Simulation summary

| Formula | Symmetry | System | Functional | Work function [eV] |
|---|---|---|---|---|
| rubidium graphite | P6/mmm | (10-10) face, 17.1 Å film | DFT-LDA | 3.3 |
| NSeTa | P2_1/c | (001) face, 8.4 Å film | DFT (PBEsol) | 5.6 |
| NbP3Ta2 | - | (10-10) thin film, about 10 Å thick ({11-20} on the underlying hexagonal axes), with Zr for the outermost Ta | DFT (PBEsol) | 3.6 |
| cobalt monoaluminide | - | (100) thin film, about 8 Å thick (on the ordered crystal's own axes) | DFT-LDA | 4.6 |